DFT results

amorphous Si2N2O functionalized with NH2 at 1.7/nm², OH at 3.4/nm² and NH at 3.4/nm², MoCl5 adsorbed on a full inhibitor layer of (dimethylamino)trimethylsilane (bound by SiMe3(NMe2) + H* → SiC3H9* + C2H7N; 2.5 per nm²), less one molecule per cell,, simulation cell cross-section 1.18 nm²; rev-vdW-DF2//r2SCAN+rVV10 (remark: not checked against measurements; one patch of a glass that a learned potential made; the slab has a lower form); molecular adsorption energy (negative if bound) -0.61 eV
decomposition of SiF2* into SiF* and F* over Ni/Si-terminated NiSi(010) (lattice constants ordered b < a < c); RPBE//rev-vdW-DF2; activation barrier from the adsorbed reactant 0.30 eV; energy of the transition state relative to the gas-phase reactant -1.46 eV
180°-twisted (antiparallel) ZrSe2 bilayer whose stacking slides from AbC AcB to AbC BaC, -4% in-plane biaxial strain, sites labeled bottom to top, uppercase for anions and lowercase for cations; HSE06-D3(BJ) on r2SCAN+rVV10 geometries (remark: not checked against measurements); change in the electrostatic potential step (vacuum above minus below) -162.3 mV; switchable 2D polarization (half the magnitude of the change in the vertical dipole per area) 0.719 pC/m
single Cr atom on Se-deficient freestanding monolayer InSe, one Se atom removed from the top surface; rev-vdW-DF2 on r2SCAN+rVV10 geometries (remark: not checked against measurements); barrier to pass through the sheet from its deepest site 1.54 eV
the gas-phase reaction Cu(hfac)2(SMe2) → Cu(hfac)2 + Me2S, hfac: hexafluoroacetylacetonato; a collision-limit estimate on ωB97M(2)//PBE0-D3(BJ) (remark: not checked against measurements); log10 of an upper bound on the high-pressure rate constant in s⁻¹ (200 °C) 11.7; log10 of an upper bound on the high-pressure rate constant in s⁻¹ (300 °C) 12.8
bare Ru(0001) surface, reaction HfCl4 → HfCl3* + Cl* at a full inhibitor layer of 1-hexyne (bound by BuCCH → C6H9* + ½ H2; 6.3 per nm²), simulation cell cross-section 1.57 nm²; rev-vdW-DF2//r2SCAN+rVV10 (remark: not checked against measurements; from a constrained structure, not a true saddle; the inhibitors move aside, over an unknown barrier); transition-state energy (relative to the separated reactants) 6.23 eV; activation barrier (from the adsorbed state) 6.52 eV; shift of the transition-state energy by the inhibitor (inhibited less uninhibited surface, each at its best site) 8.55 eV
the Mo vacancy on bcc Mo(111), ideal cut; DFT-r2SCAN (remark: this method missed its lab check on pure metals' adatoms; this ideal face wouldn't be stable in equilibrium); migration barrier 1.54 eV; activation energy of diffusion, formation plus migration 2.21 eV
N on O's site in amorphous InGaZnO4, at an O site originally bonded to Ga at 1.82 Å, In at 2.10 Å, In at 2.11 Å; HSE06 (relaxed in HSE06) (remark: a learned potential made the glass; not checked against measurements, and a related check on crystals missed; the RPA puts such levels lower in energy; one site in one model); transition level below conduction band (+1/-1) 0.80 eV
α-cristobalite SiO2 (101) with silanol number α_OH = 4.9 nm⁻² (single silanols), S atom (in a molecule with no bond to the surface; bonded to 3 O and C) of intact adsorbed MeSO3H, areal coverage of 0.61 per square nanometer; r2SCAN+rVV10; shortest bond length S-O 1.42 Å; longest bond length S-O 1.56 Å; bond length S-C 1.77 Å; height above the adsorbate-free surface's top heavy atom 2.2 Å
MgO (Fm-3m), vacancy of O, charge +1, spin 1/2, about Oh symmetry, nucleus: Mg with 5 O at 2.01 to 2.09 Å, with the most spin, mean of 6 alike; DD-PBE0 on HSE06 geometries; quadrupole coupling eQVzz/h of ²⁵Mg 5.94 MHz; net spin on the atom (in its Voronoi cell) 0.125 electrons
NH2/NH-terminated amorphous Si3N4 (4.3 NH2/nm², 4.3 NH/nm²), reaction N-H* + TiI4 → N-TiI3* + HI, simulation cell cross-section 1.16 nm²; r2SCAN+rVV10 (remark: not checked against measurements; its edge-sharing tetrahedra may be unusually reactive; one patch of a glass that a learned potential made; other bonds change too; the slab has a lower form); reaction energy (from the separated reactants to the separated products) -0.54 eV
gaseous Si(NHtBu)2⁺, doublet, cation of: bis(tert-butylamido)silicon; ωB97X-D3(BJ); Si-N distance (center to ligand) 1.658 Å; N-Si-N angle 118 degrees
gas-phase reaction HfEt2 → HfEt + Et; ωB97M-V//PBE0-D3(BJ) (remark: not checked against measurements); bond dissociation enthalpy at 298 K 272.2 kJ/mol; Gibbs energy of reaction at 298 K and 1 bar 221 kJ/mol; Gibbs energy of reaction at 500 K and 1 bar 185 kJ/mol; Gibbs energy of reaction at 700 K and 1 bar 149 kJ/mol
YF3 (010), reaction Y(NMe2)* + 2 F* → Y vacancy + YF2(NMe2)(g) at a top Y atom (originally bonded to 8 F), 1.66 nm^2 surface supercell; HSE06-D3(BJ)//r2SCAN+rVV10 (remark: not checked against measurements); desorption energy of the etch product 5.94 eV
a free-standing (100) film of 3 cation layers cut from tetragonal (P42/nmc) Hf0.5Zr0.5O2, indexed on a 3.6 × 3.6 × 5.2 Å cell, Hf and Zr in alternate planes, bare; LDA on r2SCAN+rVV10 geometries (remark: not checked against measurements); energy of the crystal that it was cut from relative to the bulk monoclinic (P21/c) phase 84.5 meV per cation
S impurity in the (111) Σ7 twist grain boundary of FCC Cu, one solute per 1.16 nm² of boundary area; DFT-r2SCAN (remark: not checked against measurements); free-surface segregation energy from a substitutional site in bulk Cu (negative if bound) (solute at its most stable site on either fracture surface) -2.22 eV
theta-Al2O3 (C2/m), missing oxygen atom, charge +1, spin 1/2, on the O site with 3 Al at a mean 1.83 Å, about Cs symmetry, nucleus: O with 4 Al at 1.84 to 1.99 Å, 4.19 Å from the atom with the most spin; r2SCAN on HSE06 geometries (remark: this charge is never the stable one); quadrupole coupling eQVzz/h of ¹⁷O -1.83 MHz; net spin on the atom (in its Voronoi cell) 0.027 electrons
gas-phase dissociative electron attachment e⁻ + RhCp(thf) → Rh(thf)⁻ (as loosely held pieces) + Cp, thf: tetrahydrofuran; B2GP-PLYP-D3(BJ)//ωB97X-D3(BJ) (remark: not checked against measurements); thermochemical threshold energy at 0 K 2.80 eV
W(CO)6 adsorbed on Si(100)-(2×1), with one H on each dimer atom, coverage 0.85 per nm², intact; HSE06-D3//r2SCAN+rVV10 (remark: not checked against measurements); adsorption energy (negative if bound) -0.57 eV
gaseous Co(iPr-fmd)2, iPr-fmd: N,N'-diisopropylformamidinato; ωB97M-V//PBE0-D3(BJ); energy of the doublet relative to the quartet 43.5 kJ/mol
adsorbate-free CoSi2(111) cut to expose an intact Si-Co-Si sandwich layer, surface Co atom (bonded to 7 Si, and to Cl of the adsorbate; 0.5 Å below the adsorbate-free surface's top heavy atom) beside reacted Si2Cl6 (split into Cl5Si2 (on Co) and Cl (on Co and Si)), areal coverage of 0.91 per square nanometer; r2SCAN ΔSCF on r2SCAN+rVV10 geometries (remark: its lab check passed, but had no case like this; other products may be lower); core-level Co 2p3/2 binding-energy shift (relative to the substrate's own line) -0.29 eV; initial-state part of the Co 2p3/2 shift (relative to the substrate's own line) -0.10 eV; final-state (screening) part of the Co 2p3/2 shift (relative to the substrate's own line) -0.19 eV
amorphous HfO2 with 6.7 OH per nm², reaction O-[C4H12NSi]* + HfCp(OMe)3 → O-Hf(C5H5)(OMe)2* + [C4H12NSi]OMe (HfCp(OMe)3 = (cyclopentadienyl)trimethoxohafnium) at a full inhibitor layer of bis(dimethylamino)dimethylsilane (bound by SiMe2(NMe2)2 + H* → SiC4H12N* + C2H7N; 1.7 per nm²), 1.19 nm² cell; optB88-vdW//r2SCAN+rVV10 (remark: not checked against measurements; one patch of a glass that a learned potential made); reaction energy (from the separated reactants to the adsorbed products) -0.21 eV; reaction energy (from the separated reactants to the separated products) 0.10 eV
Ru in place of one Si atom 0.5 Å below the Si-terminated tetragonal MoSi2(112) surface; RPBE on rescaled rev-vdW-DF2 geometries (remark: the same calculation in rev-vdW-DF2 missed its lab check on pure metals; metastable, as a structure with a displaced host atom lies lower); substitution energy (Ru taken from solid Ru, Si returned to solid Si) 0.77 eV; segregation energy (from the like site 4.4 Å deep, negative if this site is favored) -1.65 eV
RuC (P-6m2); r2SCAN+rVV10//rev-vdW-DF2 (remark: not checked against measurements; has imaginary modes); harmonic enthalpy of formation at 298 K 0.561 eV/atom
reaction TaH3(Cp)* → TaH3* + (Cp)* on N-terminated ε-TaN(10-11); rev-vdW-DF2 (remark: this method puts whole depositions too far uphill); reaction energy (each species adsorbed separately) 0.84 eV
O_i in a-In-Zn-O (In:Zn = 1:2), at a site where it rests at charge 0 as a peroxide ion, with O bonded to In at 2.18 Å, In at 2.23 Å, In at 2.32 Å, and O bonded to Zn at 2.02 Å, Zn at 2.05 Å, Zn at 2.27 Å; DD-PBE0 (remark: a learned potential made the glass; not checked against measurements, and a related check on crystals missed; one site in one model; includes a lasting rearrangement of the glass); transition level below conduction band (0/-2) 0.85 eV; transition level above valence band (0/-2) 1.76 eV
*CHCHCHCHCHCH → *CHCHCHCHCHC + *H over Ni(111); RPBE//rev-vdW-DF2; activation barrier from the adsorbed reactant 0.66 eV
amorphous mixed oxide of indium, gallium and zinc in the atomic proportions 5:1:3, O atom (bonded to 3 In and 1 Zn; 3.24 Å from the defect) at interstitial H (charge -1; as a hydroxyl; nearest metals In at 2.5 Å, In at 2.6 Å, In at 2.6 Å, In at 2.7 Å and Zn at 3.4 Å); LAK on r2SCAN geometries (remark: such values missed their lab check; a learned potential made the glass; it may ionize in a larger cell; metals trap two of the electrons, and in HSE06 such forms are almost never as stable as charge +1; includes a lasting rearrangement of the glass); quadrupole coupling C_Q of ¹⁷O -2.29 MHz
the gas-phase dissociative electron attachment e⁻ + GeCl(OH)3 → Ge(OH)3 + Cl⁻; B2GP-PLYP-D3(BJ)//ωB97X-D3(BJ) (remark: not checked against measurements); thermochemical threshold energy at 0 K 0.58 eV
gaseous SiH3(OMe); PBE0-D3(BJ); dipole moment 1.08 D; HOMO energy -8.21 eV; calculated HOMO-LUMO gap 8.01 eV; zero-point energy 175.9 kJ/mol; standard entropy at 298 K 297 J/(mol K); harmonic wavenumber of the strongest infrared band 2197 cm-1
breakup of surface-bound SiBr3Cl into surface-bound SiBr3 and Cl fragments on (021)-oriented, Si-terminated C49 TiSi2 (crystal axes chosen so that a < c < b); RPBE//rev-vdW-DF2 (remark: the reactant is unbound in this method, so this means little); activation barrier from the adsorbed reactant 0.89 eV
amorphous mixed oxide of indium, gallium and zinc in the atomic proportions 5:1:6, O atom (bonded to 2 In and 2 Zn; to 2 In and 1 Zn without the defect; 3.82 Å from the defect) at an O vacancy holding one H (charge -1; as H on metal; the missing O was bonded to 2 In and 2 Zn; nearest metals In at 1.6 Å, In at 1.9 Å, In at 2.5 Å, Zn at 2.5 Å and Zn at 2.8 Å); HSE06 on r2SCAN geometries (remark: such values missed their lab check; a learned potential made the glass; it may ionize in a larger cell; metals trap two of the electrons, and in HSE06 such forms are almost never as stable as charge +1; includes a lasting rearrangement of the glass); quadrupole coupling C_Q of ¹⁷O 2.29 MHz